Simulation summary

- CdAlBO₄ [#82], start: r²SCAN: GW (G₀W₀@r²SCAN) calculated band-gap energy 5.92 eV
- TbAlGeTe [#156]: HSE06 (remark: 4f levels left out) calculated band-gap energy 0.42 eV
- KLuO₂ [#166]: r2SCAN calculated band-gap energy 4.24 eV
- LiMg₂IO₆ [#146]: HSE06 calculated band-gap energy 4.83 eV
- Na2Ca3AgAs3 [Amm2]: DD-r²SCANH with spin-orbit coupling calculated band-gap energy 1.46 eV
- Cs2GeF6 [Fm-3m]: HSE06 calculated band-gap energy 8.62 eV
- niobia [#5]: HSE06 calculated band-gap energy 3.24 eV [expt.: Nb2O5 (phase not stated): band gap 3.4 eV (approximate)]
- dimercury oxide [#15]: evGW0 calculated band-gap energy 1.64 eV